Simulation summary

* bare (111)-oriented copper surface, ordered monolayer of the phosphonic acid C18H39O3P (R-PO(OH)2 → RPO3* + H2, R = octadecyl), 3.64 molecules per square nanometre, with 1 in the computational cell: rev-vdW-DF2 (remark: this kind of calculation missed its lab check) SAM thickness (uncoated surface's top atom to molecules' top atom, H atoms excluded) 17.4 Å
* clean anatase TiO2(101) surface, ordered monolayer of the sulfonic acid C4H10O3S (R-SO3H → RSO3* + H*, R = butyl, H* on a surface anion), 2.58 molecules per square nanometre, with 1 in the computational cell: rev-vdW-DF2 (remark: this kind of calculation missed its lab check) SAM thickness (uncoated surface's top atom to molecules' top atom, H atoms excluded) 4.7 Å
* bare (0001)-oriented cobalt surface, ordered monolayer of the amine C8H19N (R-NH2 → RNH2*, R = octyl), 5.44 molecules per square nanometre, with 2 in the computational cell: rev-vdW-DF2 (remark: this kind of calculation missed its lab check) SAM thickness (uncoated surface's top atom to molecules' top atom, H atoms excluded) 11.8 Å
* bare (-111)-oriented monoclinic ZrO2 surface, ordered monolayer of the carboxylic acid C9H18O2 (R-COOH → RCOO* + H*, R = octyl, H* on a surface anion), 4.51 molecules per square nanometre, with 2 in the computational cell: rev-vdW-DF2 (remark: this kind of calculation missed its lab check) SAM thickness (uncoated surface's top atom to molecules' top atom, H atoms excluded) 9.4 Å